1. SnTaSbO6 (#5): AM05 calculated band gap E_g 1.1 eV
2. Li2Nb2Se3Te (#156): r²SCAN calculated band gap E_g 0.7 eV